Simulation summary

crystal & symmetry & functional & result \\
\hline
Al$_2$MgGeO$_6$ & No. 146 & r²SCAN+U & cell volume per atom 9.0 Å³/atom \\
CdNiMn2O6 & R3 & r²SCANh & cell volume per atom 10.2 Å³/atom \\
(100)-oriented calcium pyrovanadate surface & No. 92 & DFT-r2SCAN & surface energy γ 0.71 J m-2 \\
Bi$_2$As$_2$O$_5$S & No. 2 & r²SCAN+D4 & shear modulus 22 GPa; tensile modulus 55 GPa \\